Simulation summary

Calculations on Zn2GeSiN4 (I-4) with r²SCAN yield a main Raman peak position of 635 1/cm, a % of total integrated Raman intensity in the dominant peak of 63, a Raman scattering efficiency of the most intense mode of 140 ×10⁻⁹ per cm per sr, a spectrally integrated Raman efficiency (all bands) of 220 ×10⁻⁹ per cm per sr and an orientationally averaged clamped-ion permittivity of 5.17.